Na2LaSbTe3S (Pm); DFT (r2SCAN) (remark: doubtful: the cell and its end members may not have kept one structure); energy of mixing from Na2LaSbTe4 and Na2LaSbS4 in the P2/m structure: -5.015 meV/atom
cotunnite-type MnF2 (Pnma), (001) surface, 10.3 Å film; hybrid DFT (HSE06) (remark: not the ground state); ionization energy: 7.39 eV